First-principles data

When cubic TiTaNbRh (F-43m) is calculated with HSEsol, the density of states within about 0.2 eV of the Fermi energy is 0.843 states/eV per atom.